{"compound": "w-aluminum nitride", "system": "Li(Al)–Zn(Al) center, charge 0, spin 3/2, about Cs symmetry, nucleus: Al with 4 N at 1.87 to 1.89 Å, 1.89 Å from the atom with the most spin, mean of 2 alike, the lower in isotropic coupling's size of 2 such", "method": "HSE06", "remark": "the isotropic part lacks core polarization", "a_iso(²⁷Al) [MHz]": -8.85, "axial part b of the aluminum-27 hyperfine interaction (A∥ = A_iso + 2b) [MHz]": 0.36}